Crystal  Space group  Case  Method  Remark  Surface energy σ [J/m²]
Y4CTe2 (001)  #12  7.3 Å thick  DFT-LDA  doubtful: it includes the strain energy of another functional's geometry  0.64
AgGaOS (001)  #14  14.6 Å thick  DFT-LDA  doubtful: it includes the strain energy of another functional's geometry  0.62